First-principles data

I4/mmm TiH2(112) on a R3c LiNbO3(11-20) substrate | r2SCAN+rVV10 with HSE06 band edges (remark: this method failed a lab check: a barrier's change between two metals on one substrate) | electron barrier 0.52 eV | hole barrier 4.52 eV
C2/c Nb2O5(100) grown on P42/mnm MoO2(101) | r2SCAN+rVV10 (remark: it rests on a soft mode; an idealized interface; this method failed its lab check) | inverse interface capacitance with relaxed ions 0.8 m²/F | added equivalent oxide thickness with relaxed ions 0.3 Å
2D heterostructure WTeS/WSe2 | r2SCAN+rVV10 | binding energy 17.73 meV/Å² | spacing 3.446 Å | interface dipole 0.062 eV
Cmcm SrSn(111) grown on P-4m2 CdZnTe2(100) [zincblende (110)] | r2SCAN+rVV10 (remark: this method failed a lab check: work of separation) | work of separation 0.81 J/m²
In0.25Ga0.75As0.875Sb0.125/InAlAs (In content 37.5%) heterojunction on InP(110) | HSE06 with spin–orbit coupling | electron barrier from the first layer into the second 0.577 eV | hole barrier from the first layer into the second 0.465 eV | calculated first layer's gap 0.517 eV | calculated second layer's gap 1.559 eV
CuZn(110)/ZnTiO3(0001) (ilmenite structure) | r2SCAN+rVV10 | spacing 1.92 Å
P3112 V6C5(0001) on a P63/mmc Al5C3N(0001) substrate | r2SCAN+rVV10 with HSE06 band edges (remark: this method failed a lab check: a barrier's change between two metals on one substrate) | electron barrier 0.70 eV | hole barrier 1.60 eV
ScSi/H-terminated diamond(100) Schottky junction | r2SCAN with HSE06 band edges (remark: this method failed its lab check) | electron barrier 3.85 eV | hole barrier 1.45 eV